Simulation summary

1. Zn2TeSe (P-4m2): r2SCAN+rVV10 highest mode slope 7.4 cm-1/GPa, highest mode Gruneisen parameter 2.24, least Gruneisen parameter of modes from 50 cm-1 -1.4, bulk modulus 59 GPa
2. Cu2Al2Se3S (C2): r²SCAN highest mode slope 8.3 cm-1/GPa, highest mode Gruneisen parameter 1.53, least Gruneisen parameter of modes from 50 cm-1 -0.9, bulk modulus 76 GPa
3. Sr2GeO4 (P21/c): r²SCAN highest mode slope 5.2 cm-1/GPa, highest mode Gruneisen parameter 0.57, least Gruneisen parameter of modes from 50 cm-1 0.3, bulk modulus 87 GPa
4. Cr2AlC (R3m): r²SCAN highest mode slope 3.8 cm-1/GPa, highest mode Gruneisen parameter 0.96, least Gruneisen parameter of modes from 50 cm-1 0.96, bulk modulus 166 GPa [measured: Cr2AlC (MAX phase, P63/mmc): bulk modulus = 165 GPa]
5. michenerite (BiPdTe): r2SCAN+rVV10 highest mode slope 4.4 cm-1/GPa, highest mode Gruneisen parameter 2.30, least Gruneisen parameter of modes from 50 cm-1 -0.2, bulk modulus 85 GPa
6. Ba3Lu4O9 (R3): r²SCAN highest mode slope 7.7 cm-1/GPa, highest mode Gruneisen parameter 1.36, least Gruneisen parameter of modes from 50 cm-1 0.5, bulk modulus 120 GPa
7. Pt2Al3 (P-3m1): r²SCAN highest mode slope 4.0 cm-1/GPa, highest mode Gruneisen parameter 1.91, least Gruneisen parameter of modes from 50 cm-1 1.56, bulk modulus 169 GPa
8. Cs2CuBr4 (Pnma): r2SCAN+rVV10 highest mode slope 7.7 cm-1/GPa, highest mode Gruneisen parameter 0.49, least Gruneisen parameter of modes from 50 cm-1 0.2, bulk modulus 15 GPa
9. MnPS3 (C2/m): r2SCAN+rVV10 highest mode slope 4.9 cm-1/GPa, highest mode Gruneisen parameter 0.23, least Gruneisen parameter of modes from 50 cm-1 0.05, bulk modulus 27 GPa
10. BiMnVO5 (P-1): r2SCAN+U highest mode slope -3.9 cm-1/GPa, highest mode Gruneisen parameter -0.23, least Gruneisen parameter of modes from 50 cm-1 -0.25, bulk modulus 51 GPa
11. LiErSe2 (R-3m): r²SCAN highest mode slope 9.2 cm-1/GPa, highest mode Gruneisen parameter 1.63, least Gruneisen parameter of modes from 50 cm-1 0.96, bulk modulus 45 GPa
12. Cr2TiTe4 (C2/m): r2SCAN+rVV10 highest mode slope 5.8 cm-1/GPa, highest mode Gruneisen parameter 1.39, least Gruneisen parameter of modes from 50 cm-1 0.3, bulk modulus 58 GPa
13. Fe2NiSi (F-43m): r²SCAN highest mode slope 3.1 cm-1/GPa, highest mode Gruneisen parameter 1.96, least Gruneisen parameter of modes from 50 cm-1 1.9, bulk modulus 210 GPa
14. TiS2 (R-3m): r2SCAN+rVV10 highest mode slope 1.9 cm-1/GPa, highest mode Gruneisen parameter 0.12, least Gruneisen parameter of modes from 50 cm-1 0.12, bulk modulus 25 GPa [measured: TiS2 (P-3m1): bulk modulus = 45.9 GPa]
15. Nb5Ga4 (P6_3/mcm): r²SCAN highest mode slope 2.7 cm-1/GPa, highest mode Gruneisen parameter 1.51, least Gruneisen parameter of modes from 50 cm-1 0.5, bulk modulus 171 GPa
16. TaNb2O6 (P4_2/mnm): r²SCAN highest mode slope 5.3 cm-1/GPa, highest mode Gruneisen parameter 1.55, least Gruneisen parameter of modes from 50 cm-1 -11.7, bulk modulus 245 GPa